Calculated properties

half-Heusler ZnLiP, carriers: holes / full matrix elements in PBEsol, on HSE06's bands / hole mobility μ$_h$ (full matrix elements): 160 cm2/V·s
Be$_2$ZnS$_3$ (#44), carriers: holes / full matrix elements in PBEsol, on HSE06's bands / hole mobility μ$_h$ (full matrix elements): 68 cm2/V·s
LiKTe (#129), carriers: holes / full matrix elements in PBEsol, on HSE06's bands / hole mobility μ$_h$ (full matrix elements): 12 cm2/V·s
Li2Al2Te3Se (C2), carriers: holes / full matrix elements in PBEsol, on HSE06's bands / hole mobility μ$_h$ (full matrix elements): 75 cm2/V·s
WB2Se2S2 (P3m1), carriers: holes / full matrix elements in PBEsol, on HSE06's bands / hole mobility μ$_h$ (full matrix elements): 620 cm2/V·s
HgK$_2$O$_2$ (#139), carriers: holes / full matrix elements in PBEsol, on HSE06's bands / hole mobility μ$_h$ (full matrix elements): 2 cm2/V·s
LiK$_5$O$_2$S (#123) / full matrix elements in PBEsol, on HSE06's bands / hole mobility μ$_h$ (full matrix elements): 1 cm2/V·s
GaBaSbO (#31), carriers: holes / full matrix elements in PBEsol, on HSE06's bands / hole mobility μ$_h$ (full matrix elements): 87 cm2/V·s
AuCsS (#63), carriers: holes / full matrix elements in PBEsol, on HSE06's bands / hole mobility μ$_h$ (full matrix elements): 8 cm2/V·s